Calculated properties

Within DFT (PBEsol), CrB₂ (space group R-3m, #166) (ε_biax = +1.2% in the (10-10) plane) is found to have a DOS within ~0.2 eV of EF of 0.417 states/eV per atom, an elastic strain energy of 4.845 meV atom⁻¹ and an average in-plane stress (tensile positive) of 8.211 GPa.